compound  symmetry  system  method  computed band gap E_g [eV]
Hf-Ag compound HfAg2  P4/nmm  at p = 2.5 GPa  GGA-PBEsol  0.00